1. trigonal InCu3AuAg (#164), P-3m1 atomic arrangement with 100% mixed pairs: AM05 density of states N(E) averaged over approximately EF ± 0.4 eV 0.293 states/eV per atom